First-principles data

Sn$_3$CaTe$_4$ in Pm$\bar{3}$m, no. 221 was studied in DFT (PBEsol) (remark: doubtful), where its alloy formation enthalpy from the Fm$\bar{3}$m parent compounds SnTe and CaTe equals 14.55 meV per atom.